Simulation summary

Q: What does PET-OMat-S (machine-learned potential) give for BVO4 (space group #82)?
A: The average volume per atom is 15.1 Å³ per atom.

Q: What does PBEsol give for cubic CdO2 (-3.6% biaxial strain in the (110) plane)?
A: The average volume per atom is 12.0 Å³ per atom.

Task: estimate the rVV10 result for TiPb2Se2S2 (space group #42) (on the lattice of Cd2TiSe2S2).
Answer: density of electronic states g(E) within roughly 0.2 eV on either side of the Fermi level 0.163 states/eV per atom

Q: What does r2SCAN give for Al4S4TeSe (space group Cm) (remark: doubtful: it includes the strain energy of another functional's geometry)?
A: The mixing enthalpy with respect to C2/m Al2S2Se and C2/m Al2S2Te is 3.592 meV per atom.

Task: estimate the PBEsol+SOC result for GaRh2Co4Mo (space group #123) (remark: doubtful: it includes the strain energy of another functional's geometry).
Answer: mixing enthalpy with respect to P4/mmm MoRh6Ga and P4/mmm MoCo6Ga 28.26 meV per atom

Task: estimate the AM05 result for ZnLiNaS2 (space group #156).
Answer: ΔH_f -1.01 eV per atom

Q: What does vdW-DF-C09 give for CdLiRbO2 (space group #12) (remark: doubtful: it includes the strain energy of another functional's geometry)?
A: The ΔH_f is -1.56 eV per atom.

Q: What does AM05 give for TaCoGe (space group P4/nmm) (remark: doubtful: it includes the strain energy of another functional's geometry)?
A: The ΔH_f is -0.44 eV per atom.

Task: estimate the HSE06 result for TiSn2S3Se3 (space group #156) (at 2 GPa).
Answer: calculated energy gap 0.89 eV

Task: estimate the rVV10 result for Pt2NbSe4Te2 (space group #12) (on the lattice of VPt2Se4Te2).
Answer: lowest q = 0 optical phonon frequency ν_opt (minus sign if imaginary) -133.7 cm^-1

Task: estimate the r²SCAN-L result for delafossite InCuO2 (+1% uniaxial strain along [0001]).
Answer: calculated minimum direct energy gap 0.898 eV

Task: estimate the PET-OMat-S (machine-learned potential) result for ordered Rb0.5Cs0.25K0.25AgSe (space group #12).
Answer: G_VRH 14.36 GPa, E_Hill 36.46 GPa, Hill-averaged Poisson ratio 0.270, v_L (polycrystal) 3.070 km/s, transverse wave speed c_T in a polycrystalline solid 1.724 km/s and Debye temperature derived from elastic moduli 181.4 K

Task: estimate the r²SCAN+rVV10 result for WSn3SSe7 (space group #6).
Answer: mean Sn-site bond distance (CN = 6) 2.722 Å

Q: What does PET-MAD-S 1.6 (machine-learned potential) give for TlGaPAs (space group R3m)?
A: The C44 is 26.48 GPa, the Hill-averaged Poisson ratio is 0.287, the v_L (polycrystal) is 3.978 km/s, the transverse wave speed c_T in a polycrystalline solid is 2.172 km/s and the Debye temperature derived from elastic moduli is 246.0 K.

Task: estimate the vdW-DF2 result for Al3Cu2Ca (space group #191).
Answer: density of electronic states g(E) within roughly 0.2 eV on either side of the Fermi level 0.291 states/eV per atom

Task: estimate the LDA result for ordered BeBr1.5I0.5 (space group #8).
Answer: average volume per atom 26.6 Å³ per atom

Task: estimate the evGW0@r²SCAN result for MoV2O8 (space group #35) (-1.5% uniaxial strain along [010]).
Answer: calculated energy gap 2.64 eV

Task: estimate the GFN1-xTB (tight binding) result for Si2CN4 (space group Aea2) (+1.5% shear strain between [001] and [100]).
Answer: total energy per atom referenced to zero strain 0.553 meV per atom and σ_shear 0.825 GPa

Task: estimate the r2SCAN result for ordered Mg0.5Zn0.5S0.25Se0.75 (space group #156) (remark: without LO-TO splitting).
Answer: highest phonon wavenumber at q = 0 (without LO–TO splitting) 373 cm^-1

Q: What does MACE-MPA-0 (machine-learned potential) give for ordered PdNiGe0.5Si0.5 (space group #99)?
A: The average volume per atom is 13.4 Å³ per atom.

Q: What does PBEsol give for PtIn (space group R-3m)?
A: The average volume per atom is 17.4 Å³ per atom.

Task: estimate the r2SCAN result for WTiNbSi6 (space group #3).
Answer: ΔH_f -0.46 eV per atom

Task: estimate the HSE06 result for ordered Sc0.5In0.25Al0.25N (space group #10).
Answer: ΔH_f -1.23 eV per atom

Task: estimate the r²SCAN+SOC result for TaAu5 (space group C2/m).
Answer: ΔH_f 0.00 eV per atom